1. initially clean Al(110) after adsorption of 8.9 O atoms per nm², 0.90 nm² surface cell: r2SCAN+rVV10 (remark: a rebuilt layer, which a real surface needn't reach; from a provisional projection) average O-Al ICOHP for added O bonded to 3 Al (at least one of them more than 0.6 Å above the O) -5.35 eV, mean ICOBI bond order of O–Al bonds for an added O atom bound to 3 Al with at least one of them over 0.6 Å higher than itself 0.51